Simulation summary

NbZn2In (P4/mmm), on the lattice of NbZn2Al | PBEsol | nearest-neighbor distance averaged over all atoms 2.740 Å | average distance from the In site to its 12 nearest neighbors 2.757 Å